Calculated properties

crystal; space group; system; functional; remark; result
HfPt7Cu; P312; -; r2SCAN meta-GGA; -; volume 15 Å³ per atom
Ba3AlO5; I4/mcm; -; r2SCAN meta-GGA; -; "density 5.66 g/cm³; energy above competing phases 55 meV/atom; cohesive energy 5.50 eV/atom; states at Fermi level 0.51 per eV per atom"
TiO(SO4); C2/c; -; HSE06 hybrid DFT; -; calculated band gap 4.3 eV
ZnBeO2; Pca21; -; r2SCAN meta-GGA; -; formation energy -2.3 eV per atom
geversite (PtSb2); -; (100)-oriented surface; r²SCAN+rVV10; -; ionization potential 4.8 eV
ScNiRh2B; P4/mmm; (110)-oriented surface, spin-paired calculation; r2SCAN meta-GGA; -; work function 3.8 eV
NaCaBiWO6; R3; -; HSE06 hybrid DFT; -; "calculated least direct gap 3.89 eV; calculated band gap with spin-orbit coupling 3.39 eV"
ordered Rb0.5Na0.25Li0.25CaI3; C2/m; -; HSE06 hybrid DFT; -; calculated band gap 5.0 eV
Zn7Be24SiTe32; P-43m; -; r²SCANh; -; volume 24 Å³ per atom
La3Sb3N; C2/m; -; r²SCAN+rVV10; -; net magnetic moment 0.0 μB per atom
Li4Ca3Si2N6; C2/m; -; DD-r²SCANH; -; calculated band gap 4.6 eV
Ca4TiN4; Cmcm; -; r2SCAN meta-GGA; -; net magnetic moment 0.0 μB per atom
Cu3PTe4; I-42m; (312) surface; r²SCAN+rVV10; -; surface energy 0.5 J/m²
ZrMo3Co3NiSi4; P1; -; r2SCAN meta-GGA; -; net magnetic moment 0.0 μB per atom
BaRuO4; P21/c; -; r2SCAN meta-GGA; -; "largest atomic moment 0.79 μB; magnetisation 0.00 T; lead of parallel spins over the best other order -5 meV per magnetic atom"
Zr2Re3Os; R-3; (02-21)-oriented surface; r2SCAN meta-GGA; -; surface energy 3.0 J/m²
Cu16PdB16Se15S16; P1; -; r²SCANh; -; formation energy -0.3 eV per atom
SbO(AsO4); C2/c; -; r²SCAN+rVV10; -; "density 4.97 g/cm³; energy above competing phases -51 meV/atom; cohesive energy 4.30 eV/atom"
GeSi8C9; P31m; -; r²SCAN+rVV10; -; net magnetic moment 0.0 μB per atom
GdCd7Zn8AsTe7Se8; R3m; -; HSE06 hybrid DFT; -; calculated band gap 1.5 eV
CuMn14Se14At; I-4; -; r2SCAN meta-GGA; -; net magnetic moment 0.0 μB per atom
AgCd2GaSe2S2; Cm; -; r²SCAN+rVV10; -; "shear modulus 15 GPa; Young's modulus 41 GPa"
GaAl(BO3)2; R-3; -; r²SCANh; -; calculated band gap 7.0 eV
Ca8Hf3GeO16; P21/m; (101)-oriented surface; r2SCAN meta-GGA; -; surface energy 1.2 J/m²
CdIn2GeAs4; I-42m; -; r²SCAN+rVV10; -; volume 27 Å³ per atom
Zr4MnBi2; I4/mcm; -; r2SCAN meta-GGA; -; formation energy -0.4 eV per atom
Pb4Mg2Nb3SbO20; Cm; molybdenum on the niobium site (MoNb); a hydrogen-like model (on r²SCAN's band mass); a hydrogen-like estimate; "dopant donor level below the conduction-band bottom 0.01 eV; defect's deepest level, from the nearer band edge 0.01 eV"
GaSb2S4Cl; P21/m; -; r²SCAN+rVV10; -; "density 3.88 g/cm³; energy above competing phases 39 meV/atom; cohesive energy 3.33 eV/atom"
ordered Sn0.125Si0.875; Cmcm; -; r²SCAN+rVV10; -; volume 21 Å³ per atom
KThIr3Si3; P4/nmm; -; r²SCAN+rVV10; -; "density 9.09 g/cm³; energy above competing phases 14 meV/atom; cohesive energy 6.45 eV/atom; states at Fermi level 0.30 per eV per atom"
Ba4Mo3O10; I4/mmm; -; r²SCAN+U; -; formation energy -2.7 eV per atom
HfZn16; Cmcm; -; r2SCAN meta-GGA; -; "shear modulus 37 GPa; Young's modulus 98 GPa"